Computed values

crystal, symmetry, system, method, remark, result
sinoite (disilicon dinitride oxide), -, "phosphorus interstitial (P_i), lowest-energy state along the hop path", PBEsol, not checked against measurements, "minimum eigenvalue of the elastic dipole tensor P(q = -1), electron chemical potential at the VBM (positive for a defect that expands the host) 3.0 eV; intermediate principal double-force moment of the defect (elastic dipole, positive = expansive), charge -1, Fermi level at the top of the valence band 6.8 eV; elastic dipole tensor, max. principal value (q = -1, EF at VBM, > 0 for expansion) 18.3 eV"
rutile SnO2, P42/mnm, "interstitial Ga, in the lowest form on its migration path", r2SCAN, not checked against measurements, "minimum eigenvalue of the elastic dipole tensor P(q = +3), electron chemical potential at the VBM (positive for a defect that expands the host) 6.5 eV; intermediate principal double-force moment of the defect (elastic dipole, positive = expansive), charge +3, Fermi level at the top of the valence band 9.8 eV; elastic dipole tensor, max. principal value (q = +3, EF at VBM, > 0 for expansion) 17.8 eV"
wurtzite GaN, P63mc, "Sb on Ga's site, in its lowest form at each charge", DD-r²SCAN, not checked against measurements, "algebraically smallest eigenvalue of Pij, the elastic dipole tensor, in the 0 charge state (positive if the crystal expands) 11.6 eV; intermediate principal elastic dipole component, charge 0 (sign convention: positive = expansive) 11.6 eV; largest eigenvalue of the defect force-dipole tensor at charge 0 (positive when the defect expands the lattice) 21.0 eV"
InGaZnO4, P2/m, "Hf on In's site next to Li on Zn's site, with its cations ordered, in its lowest form at each charge", HSEsol, not checked against measurements, "algebraically smallest eigenvalue of Pij, the elastic dipole tensor, in the 0 charge state (positive if the crystal expands) -5.9 eV; intermediate principal elastic dipole component, charge 0 (sign convention: positive = expansive) -4.6 eV; largest eigenvalue of the defect force-dipole tensor at charge 0 (positive when the defect expands the lattice) -2.0 eV"
4H-silicon carbide, -, "rhodium atom occupying a silicon lattice site (Rh_Si), most favourable atomic arrangement for each defect charge", r2SCAN, not checked against measurements, "algebraically smallest eigenvalue of Pij, the elastic dipole tensor, in the 0 charge state (positive if the crystal expands) 4.8 eV; intermediate principal elastic dipole component, charge 0 (sign convention: positive = expansive) 4.8 eV; largest eigenvalue of the defect force-dipole tensor at charge 0 (positive when the defect expands the lattice) 12.8 eV"
magnesium oxide, No. 225, "cadmium atom occupying a magnesium lattice site (Cd_Mg), most favourable atomic arrangement for each defect charge", DD-r²SCAN, the supercell may bias an open shell's anisotropy; not checked against measurements, "minimum eigenvalue of the elastic dipole tensor P(q = +1), electron chemical potential at the VBM (positive for a defect that expands the host) 7.5 eV; intermediate principal double-force moment of the defect (elastic dipole, positive = expansive), charge +1, Fermi level at the top of the valence band 7.5 eV; elastic dipole tensor, max. principal value (q = +1, EF at VBM, > 0 for expansion) 12.3 eV"
diamond-cubic germanium, -, "hydrogen interstitial adjacent to substitutional nitrogen (H_i–N_Ge), most favourable atomic arrangement for each defect charge", HSE06, -, "algebraically smallest eigenvalue of Pij, the elastic dipole tensor, in the 0 charge state (positive if the crystal expands) -11.4 eV; intermediate principal elastic dipole component, charge 0 (sign convention: positive = expansive) -11.4 eV; largest eigenvalue of the defect force-dipole tensor at charge 0 (positive when the defect expands the lattice) 7.5 eV"
alpha-quartz silica, No. 154, "phosphorus atom occupying a silicon lattice site adjacent to a fluorine atom occupying an oxygen lattice site (P_Si–F_O), most favourable atomic arrangement for each defect charge", r2SCAN, not checked against measurements, "minimum eigenvalue of the elastic dipole tensor P(q = -2), electron chemical potential at the VBM (positive for a defect that expands the host) -4.4 eV; intermediate principal double-force moment of the defect (elastic dipole, positive = expansive), charge -2, Fermi level at the top of the valence band 0.8 eV; elastic dipole tensor, max. principal value (q = -2, EF at VBM, > 0 for expansion) 7.1 eV"
carbon, No. 227, "carbon self-interstitial (C_i), most favourable atomic arrangement for each defect charge", HSE06, -, "minimum eigenvalue of the elastic dipole tensor P(q = -1), electron chemical potential at the VBM (positive for a defect that expands the host) 7.2 eV; intermediate principal double-force moment of the defect (elastic dipole, positive = expansive), charge -1, Fermi level at the top of the valence band 22.2 eV; elastic dipole tensor, max. principal value (q = -1, EF at VBM, > 0 for expansion) 64.8 eV"
monoclinic zirconia, -, "hydrogen interstitial adjacent to a nitrogen atom occupying an oxygen lattice site (H_i–N_O), most favourable atomic arrangement for each defect charge", r2SCAN, not checked against measurements, "minimum eigenvalue of the elastic dipole tensor P(q = +2), electron chemical potential at the VBM (positive for a defect that expands the host) 0.3 eV; intermediate principal double-force moment of the defect (elastic dipole, positive = expansive), charge +2, Fermi level at the top of the valence band 5.2 eV; elastic dipole tensor, max. principal value (q = +2, EF at VBM, > 0 for expansion) 8.9 eV"
β-silicon nitride, -, "silver interstitial (Ag_i), lowest-energy state along the hop path", PBEsol, not checked against measurements, "minimum eigenvalue of the elastic dipole tensor P(q = +1), electron chemical potential at the VBM (positive for a defect that expands the host) 2.2 eV; intermediate principal double-force moment of the defect (elastic dipole, positive = expansive), charge +1, Fermi level at the top of the valence band 7.1 eV; elastic dipole tensor, max. principal value (q = +1, EF at VBM, > 0 for expansion) 7.1 eV"
β-gallium oxide, No. 12, "osmium atom occupying a gallium lattice site (Os_Ga), most favourable atomic arrangement for each defect charge", r2SCAN, the supercell may bias an open shell's anisotropy; not checked against measurements, "minimum eigenvalue of the elastic dipole tensor P(q = +2), electron chemical potential at the VBM (positive for a defect that expands the host) 2.2 eV; intermediate principal double-force moment of the defect (elastic dipole, positive = expansive), charge +2, Fermi level at the top of the valence band 5.9 eV; elastic dipole tensor, max. principal value (q = +2, EF at VBM, > 0 for expansion) 6.1 eV"